Compound  Symmetry  System  Functional  Result  lab value
Mg<sub>3</sub>Zn<sub>4</sub>O<sub>7</sub>  C2, no. 5  point defect V<sub>Mg</sub><sup>0</sup> (site 2 of 2), pure-element reservoirs, 28-atom supercell  DFT (r2SCAN)  E<sub>form</sub> 8.8 eV  -
La2Cu3GaGe4  P-4m2  neutral Ga-on-Ge antisite (site 2 of 3), 30-atom cell, from the pure elements  DFT-PBEsol  E<sub>form</sub> 0.0 eV  -
BaTa<sub>2</sub>O<sub>6</sub>  C2/m, no. 12  point defect Mo<sub>Ta</sub>, 1/12 substitution  DD-RSH-CAM  calculated widest gap in the density of states around E<sub>F</sub> 4.349 eV; calculated energy gap between occupied and unoccupied states 4.349 eV; total spin moment per cell 1 μB; highest spin moment of any atom 0.871 μB  undoped BaTa2O6 (orthorhombic): band gap = 4.1 eV
β′-Mg<sub>9</sub>Si<sub>5</sub>  -  point defect In<sub>Mg</sub> (4-fold site), 1/18 substitution  hybrid DFT (HSE06)  DOS within ~0.4 eV of E<sub>F</sub> 0.194 states/eV per atom  -
YScPd  P-62m  (10-10) surface, 12.2 Å film  r²SCAN+SOC  DOS within ~0.2 eV of E<sub>F</sub> 1.174 states/eV per atom  -
YPd<sub>4</sub>Al<sub>3</sub>  R-3m, no. 166  -  DFT (r2SCAN)  cell length a 4.281 angstrom; unit-cell edge length c 25.23 angstrom  -
(001) BaIrIn<sub>2</sub> surface  Cmcm, no. 63  4.0 Å thick  r²SCAN+SOC  work function φ 3.4 eV  -
(110) Ti<sub>4</sub>Al<sub>5</sub> surface  I4/mmm, no. 139  18.3 Å thick  HISS  work function φ 4.4 eV  -
(001) α-cristobalite BeF<sub>2</sub> surface  -  9.9 Å thick  hybrid DFT (HSE06)  average nearest-neighbor distance ⟨d<sub>NN</sub>⟩ 1.504 angstrom; film thickness measured between the outermost atomic centers 9.037 angstrom; closest atom–atom distance 1.400 angstrom  -
CdZnTe2  Pmc21  (010) surface, 7.7 Å film  DFT-PBEsol  surface energy 0.3 J m⁻²  -
YIrO<sub>4</sub>  P2<sub>1</sub>/c, no. 14  -  DFT-PBEsol  lowest optical phonon frequency at Γ (imaginary shown as negative) 67.46 1/cm  -
FeCo<sub>2</sub>Ni  P3m1, no. 156  -  hybrid DFT (HSE06)  DOS within ~0.4 eV of E<sub>F</sub> 0.442 states/eV per atom; spin polarisation near the Fermi level -49.55 %; highest spin moment of any atom 3.186 μB  -
Cd<sub>4</sub>HgS<sub>4</sub>Se  P1, no. 1  point defect Sb<sub>S</sub> (site 4 of 4), 1/16 substitution  DFT (r2SCAN)  cell length a 4.208 angstrom; lattice parameter b 5.986 angstrom; unit-cell edge length c 11.15 angstrom; average distance from the dopant site to its 4 nearest neighbors 2.730 angstrom; ΔV/V (per-atom volumes) 1.493 %  -
(010) PtPdSi<sub>2</sub> surface  P2<sub>1</sub>/m, no. 11  3.6 Å thick  DFT (LDA)  work function φ 5.0 eV  -
Ca2MgO3  Immm  -  hybrid DFT (HSE06)  cell length a 3.237 angstrom; lattice parameter b 4.675 angstrom; unit-cell edge length c 9.792 angstrom; density 3.416 g/cm^3; average nearest-neighbor distance ⟨d<sub>NN</sub>⟩ 2.242 angstrom; closest atom–atom distance 2.195 angstrom  -
(010) ZnInGeAs<sub>3</sub> surface  Cm, no. 8  6.1 Å thick  hybrid DFT (HSE06)  calculated E<sub>g</sub>^dir 0.801 eV  -